DFT results

Crystal, Symmetry, Case, Method, Remark, Result, observed
TiV3O8, C2/m, -, SevenNet-l3i5 (machine-learned potential), -, volume 10 Å3/atom, -
IrCo3, Cmmm, -, DFT-PBEsol, -, lattice constant a 5.064 Å; length of lattice vector b 7.076 Å; c lattice constant 2.562 Å; crystal density 13.35 g/cc; average nearest-neighbor distance 2.525 Å; smallest first-neighbour distance of iridium 2.525 Å, -
Cu4SbAs, P4mm, "+2.25% (001) biaxial strain, out-of-plane dimension fixed", DFT (LDA), -, electronic density of states near the Fermi level (within about 0.2 eV) 0.356 states/eV per atom, -
L21 Co2MnSi, -, -, DFT (LDA), -, theoretical VBM–CBM gap 0.0 eV, "band gap 0 eV (full-Heusler, metallic, no gap)"
AuNaTe4, P2/c, -, PBE+D3, doubtful: the gap is so narrow that the bands may be inverted, hole eff. mass (directional harmonic avg.) 0.310 m_e, -
Pt3CdSe4, -, 2D slab, HSEsol, doubtful, ionization energy 6.2 eV, -
CdZnSSe, P3m1, -, Stillinger-Weber (force field), -, frequency of the lowest Γ-point optical mode (negative values denote imaginary frequencies) 93.67 cm⁻¹, -
cubic perovskite PbTiO3, -, -, vdW-DF-C09, doubtful, conduction-band effective mass 0.65 m_e, -